formula & symmetry & method & result \\
\hline
Cd10SSeTe8 & C2/m, no. 12 & PBEsol & crystal density 7.282 g/cm^3; average nearest-neighbor distance ⟨d_NN⟩ 2.858 Å; unit-cell parameter a 29.92 Å; lattice parameter b 4.155 Å; lattice parameter c 8.357 Å; lattice parameter β (conventional cell) 98.00 degrees \\
RbNa2AgO2 & I4/mmm, no. 139 & PBEsol & crystal density 4.169 g/cm^3; average nearest-neighbor distance ⟨d_NN⟩ 2.272 Å; unit-cell parameter a 4.724 Å; lattice parameter c 9.686 Å; average Rb-site bond length (14 nearest neighbors) 3.294 Å \\